{"compound": "HgSiN2", "space_group": "I-42d", "method": "GGA-PBEsol", "E_form [eV/atom]": -0.37}
{"compound": "TiAuIn", "space_group": "F-43m", "method": "SCAN", "E_form [eV/atom]": -0.59}
{"compound": "Zr3NbPd8", "space_group": "C2/m", "method": "BEEF-vdW", "E_form [eV/atom]": -0.64}
{"compound": "CoCuAl2", "space_group": "Fm-3m", "method": "SCAN", "E_form [eV/atom]": -0.45}
{"compound": "AgZrTa", "space_group": "Cmme", "method": "WC", "remark": "doubtful: it includes the strain energy of another functional's geometry", "E_form [eV/atom]": 0.01}
{"compound": "TiMo2Si2C5", "space_group": "P3m1", "method": "r2SCAN+SOC", "E_form [eV/atom]": 0.02}
{"compound": "BaMnAs", "space_group": "P4/nmm", "method": "BEEF-vdW", "E_form [eV/atom]": -0.54}
{"compound": "Sr5CaO6", "space_group": "C2/m", "method": "PBEsol+D3", "remark": "doubtful: it includes the strain energy of another functional's geometry", "E_form [eV/atom]": -2.89}